Ti2W (P-3m1) / r²SCAN / states at the Fermi level per eV per atom of its element (Ti 3d) 0.91 / states at the Fermi level per eV per atom of its element (W 5d) 0.61
Ba₂Ni₅Sn₄ (No. 12) / r²SCAN / mean Bader charge (Ba) 1.24 e / mean Bader charge (Ni) -0.36 e / mean Bader charge (Sn) -0.17 e